Q: What does r2SCAN give for Lu3BiO6 in Ibca?
A: The volume is 14.7 Å³/atom.

Task: estimate the r2SCAN+rVV10 result for zirconium(III) iodide in Pmmn.
Answer: net magnetic moment μ 0.00 μ_B/atom